Simulation summary

## GaN, indium-zinc pair (In_{Ga}–Zn_{Ga}), charge 0, spin 1/2, about Cs symmetry, nucleus: Ga with 4 N at 1.93 to 1.96 Å, 1.95 Å from the atom with the most spin, mean of 2 alike
HSE06 results
remark: the isotropic part lacks core polarization
principal ⁶⁹Ga hyperfine value (smallest in size): -78.9 MHz
principal ⁶⁹Ga hyperfine value (middle in size): -85.1 MHz
principal ⁶⁹Ga hyperfine value (largest in size): -86.0 MHz